Computed values

crystal; space group; system; method; remark; result
KSb2NbO6; P4mm; -; PBE+D3(BJ); doubtful; "mean clamped-ion dielectric constant 5.711; direction-averaged n(0) 2.390"
Cd5Hg3S7Se; R3m; under uniaxial strain of +3% in the [0001] direction; PET-OMat-S (machine-learned potential); -; volume per atom 27.2 Å^3/atom
GeSi3; C2; -3% biaxial strain in the (001) plane; GGA-PBEsol; -; "lattice constant a 7.531 Å; unit cell dimension b 6.522 Å; lattice parameter c 7.835 Å; volumetric mass density 3.092 g/cm³; mean nearest-neighbour distance 2.331 Å; min. Ge–1NN distance 2.353 Å"
CoNi3Si2; Pmc2_1; -; DFT-LDA; -; heat of formation -0.64 eV per atom